According to r2SCAN ΔSCF on HSE06 geometries, a Zr atom (bonded to 4 O at 1.94 to 2.01 Å; 2.4 Å from the defect's centre; 1.1 Å into the amorphous ZrO2 from the interface) at an O vacancy (charge +2; 1.1 Å into the amorphous Al2O3 from the interface) in a stack of amorphous ZrO2 on amorphous Al2O3 (remark: atoms' shifts narrowly missed their lab check; one small model of the interface) has a Zr 3d CLS vs. the same atom with the defect absent of 0.59 eV.
At the r2SCAN ΔSCF on HSE06 geometries level, a Zr atom (bonded to 5 O at 1.88 to 2.31 Å; 4.2 Å from the defect's centre; 2.0 Å into the amorphous Hf0.5Zr0.5O2 from the interface) at an O vacancy (charge +2; 5.6 Å into the amorphous Hf0.5Zr0.5O2 from the interface) in a stack of all-amorphous Hf0.5Zr0.5O2-on-SiO2 stack (remark: atoms' shifts narrowly missed their lab check; one small model of the interface; includes a wider rearrangement of the stack) shows a Zr 3d CLS vs. the same atom with the defect absent of 0.18 eV.